According to HSE06, MgNi6As2P2 (Amm2) (remark: doubtful: it includes the strain energy of another functional's geometry) has an energy of mixing from MgNi6As4 and MgNi6P4 in the P-6m2 structure of -3.095 meV/atom.